Computed values

[r2SCAN meta-GGA] Sr3PdAg2 (space group Pnma): mean net atomic charge of Sr from Bader analysis = 1.28 e, mean net atomic charge of Pd from Bader analysis = -1.27 e, mean net atomic charge of Ag from Bader analysis = -1.29 e
[r2SCAN meta-GGA] SrPd2In2 (space group C2/m): electric field gradient (EFG) Vzz at strontium nuclei = -6.54 ×10²¹ V/m², EFG asymmetry parameter η at the Sr site = 0.11, magnitude of CQ(Sr) = 48.2 MHz, highest nuclear quadrupole resonance frequency of strontium = 8.03 MHz, electric field gradient (EFG) Vzz at palladium nuclei = 8.71 ×10²¹ V/m², EFG asymmetry parameter η at the Pd site = 0.52
[r²SCAN+rVV10] Cs2TlVSe4 (space group I-42m): me* (∥ ab) = 1.9 mₑ, electron effective mass along [001] = 1.3 mₑ
[r2SCAN meta-GGA] TmRu₂Ge₂ (space group I4/mmm): mean net atomic charge of Tm from Bader analysis = 1.74 e, mean net atomic charge of Ru from Bader analysis = -0.68 e, mean net atomic charge of Ge from Bader analysis = -0.19 e
[r2SCAN meta-GGA] K₃LaGe₂O₇ (space group P6₃/mmc): number of 3p electrons per potassium atom in filled states = 6.0, occupied K 3p band centre relative to the VBM = -12.25 eV, number of 5d electrons per lanthanum atom in filled states = 1.2, occupied La 5d band centre relative to the VBM = -2.10 eV, number of 4f electrons per lanthanum atom in filled states = 0.3, occupied La 4f band centre relative to the VBM = -1.24 eV
[r²SCAN+rVV10] Cs₂Au₂TiTe₄ (space group C222): energy separation between the two highest valence bands = 0.30 eV
[r2SCAN meta-GGA] Sc₆HfZr₅ (space group C2/m): unscreened free-carrier plasma energy ħω_p = 3.65 eV, minimum principal-axis bare plasma energy ħω_p,min = 3.03 eV, lowest bulk plasmon energy = 7.21 eV, plasmonic quality factor −ε1/ε2 at 633 nm = 0.42, total solar absorptance of an opaque surface = 38 %, visible light transmittance of a 10 nm film = 31 %
[r²SCAN+rVV10] C₁₄H₂₀Cl₄N₂O₄U (space group P1̄): dNN(N–H) = 1.04 Å, dNN(H–C) = 1.08 Å, dNN(C–O) = 1.43 Å, dNN(U–O) = 1.78 Å, dNN(H–Cl) = 2.66 Å, dNN(U–Cl) = 2.68 Å
[r2SCAN meta-GGA] TbNi₂Ge₂ (space group I4/mmm): imaginary dielectric function ε2 (interband only) at 3 eV = 9.5, imaginary dielectric function ε2 (interband only) at 5 eV = 9.9
[r²SCAN+rVV10] Ca3DyBi3 (space group Cc): formation enthalpy = -1.1 eV/atom
[r2SCAN meta-GGA] AgGa₃Al (space group Pmma): C_abs/V of a small sphere in water (400–700 nm) = 6.6 μm²/μm³, C_abs/V of a small sphere in water (700–1350 nm) = 1.8 μm²/μm³
[r2SCAN meta-GGA] KNbO(P2O7) (space group P21/c): number of 3p electrons per potassium atom in filled states = 6.0, occupied K 3p band centre relative to the VBM = -10.44 eV, number of 4d electrons per niobium atom in filled states = 2.6, occupied Nb 4d band centre relative to the VBM = -3.35 eV, number of 3p electrons per phosphorus atom in filled states = 1.1, occupied P 3p band centre relative to the VBM = -5.03 eV
[r2SCAN meta-GGA] K2BaCu(NO2)6 (space group Fmmm): single-crystal elastic constant C11 = 69.0 GPa, single-crystal elastic constant C12 = 19.3 GPa, single-crystal elastic constant C13 = 11.5 GPa, single-crystal elastic constant C22 = 67.1 GPa, single-crystal elastic constant C23 = 11.0 GPa, single-crystal elastic constant C33 = 56.6 GPa
[HSE06 hybrid DFT] KMnCrCl₆ (space group P3̄1c): calculated minimum vertical gap between the valence and conduction bands = 3.36 eV
[r2SCAN meta-GGA] Ca₂RuPt₃Ge₄ (space group P4̄m2): bandwidth of hyperbolic dispersion = 0.00 eV, average interband contribution to Im(ε) in the 800–2500 nm range = 35
[r2SCAN meta-GGA] BaCu₃In₃ (space group Pmmn): C_abs/V of a small sphere in water (400–700 nm) = 17 μm²/μm³, C_abs/V of a small sphere in water (700–1350 nm) = 3.9 μm²/μm³